DFT results

1. rhombohedral BiSb3SeTe5 (R3m, no. 160), +3% [1-100] uniaxial strain: PET-MAD-S 1.6+D3(BJ) (machine-learned potential) volume 32.5 Å³ per atom
2. HfZrSe10, freestanding sheet, biaxial strain ε_∥ = +1%: r2SCAN+SOC valence band maximum below the vacuum level 5.40 eV
3. hexagonal RbK2Ni3F9 (P6_3/mmc, no. 194): PBE+U volume 14.2 Å³ per atom
4. orthorhombic Hf4CN3 (Cmmm, no. 65), +0.75% [010] uniaxial strain: PBE computed band gap E_g 0.00 eV